Simulation summary

## cation-ordered orthorhombic zinc titanium nitride
r²SCAN results
bulk modulus: 171 GPa

## La₄H₇ [P4̄3m]
r²SCAN results
remark: the magnetic order is undecided
magnetic moment: 0.1 μB/atom